Simulation summary

Br1 Cl2 H1 Na4 (P2/m); HSE06 hybrid DFT; calculated band gap: 5.0 eV